{"formula": "monoclinic ZrO2", "sg": "P21/c", "case": "Ge on Zr's site next to interstitial O, charge +2, at a 3-fold site of O, C1 symmetry", "xc": "PBEsol at r2SCAN's lattice", "bond length O-O (the shortest at the defect) [Å]": 1.466, "bond length O-O (the 2nd shortest at the defect) [Å]": 1.479}
{"formula": "HfO2", "sg": "Pca21", "case": "interstitial O next to interstitial O, charge +2, at a 3-fold site of O, C1 symmetry", "xc": "RPBE at r2SCAN's lattice", "bond length O-O (the 3rd shortest at the defect) [Å]": 1.500, "bond length O-O (the 2nd shortest at the defect) [Å]": 1.477, "bond length O-O (the shortest at the defect) [Å]": 1.470}
{"formula": "hydroxylated anatase TiO2 (001) facet with 4.7 singly coordinated OH groups per nm²", "case": "surface O atom (bonded to O and 3 Ti; 1.8 Å below the adsorbate-free surface's top heavy atom) beside reacted F2 (split into 2 × F (on Ti)), adsorbate coverage of 0.78 per nm²", "xc": "r2SCAN+rVV10", "remark": "the real surface's full reconstruction is left out; other products may be lower", "bond length O-O [Å]": 1.45, "shortest bond length O-Ti [Å]": 2.07, "longest bond length O-Ti [Å]": 2.29}
{"formula": "monoclinic Ga2O3", "case": "complex formed by a Ge dopant on a Ga site and a native O interstitial, defect charge +1, Ga site with CN = 6 and O site with CN = 3, C1 point symmetry", "xc": "PBEsol at r2SCAN's lattice", "bond length O-O (at the defect) [Å]": 1.423}
{"formula": "OH-terminated α-cristobalite SiO2(101) bearing 4.9 single Si–OH groups per square nanometer", "case": "O atom (in C4H12NO3Si; bonded to O and Si; accepting an H bond from O) of the adsorbed product of the step O-SiH2(NEt2)* + O3 → O-SiH(NEt2)(OOOH)* (earlier: SiH2(NEt2)2 binds at O-H and loses NEt2 as HNEt2), adsorbate coverage of 0.61 per nm²", "xc": "r2SCAN+rVV10", "remark": "the product may have lower forms", "bond length O-O [Å]": 1.48, "bond length O-Si [Å]": 1.69, "hydrogen-bond length from H to its acceptor (accepted from O) [Å]": 1.81, "height above the adsorbate-free surface's top heavy atom [Å]": 1.3}
{"formula": "cubic Y2O3", "sg": "Ia-3", "case": "interstitial O, charge 0, C1 symmetry", "xc": "RPBE at r2SCAN's lattice", "bond length O-O (at the defect) [Å]": 1.490}
{"formula": "bixbyite In2O3", "sg": "#206", "case": "complex formed by a Ga dopant on an In site and a native O interstitial, charge state +1, C1 symmetry", "xc": "r2SCAN", "bond length O-O (at the defect) [Å]": 1.353, "net spin moment [μB]": 1}